{"compound": "YSc2AlN4", "space_group": "C2/m", "system": "+2% biaxial strain in the (010) plane", "method": "DFT (PBEsol)", "mh* (harmonic average over directions) [m_e]": 0.393, "strain energy Es [meV/atom]": 11.62, "average of the two in-plane principal stresses (tension taken as positive) [GPa]": 8.125}
{"compound": "Hf3Ti3CoSb2", "space_group": "P-62m, No. 189", "method": "HSE06 hybrid DFT", "electronic density of states near the Fermi level (within about 0.2 eV) [states/eV per atom]": 0.484, "GH [GPa]": 77.18, "Young's modulus E in the Hill approximation [GPa]": 194.7, "elastic constant C11 [GPa]": 246.3, "elastic constant C12 [GPa]": 105.8, "elastic constant C13 [GPa]": 77.14}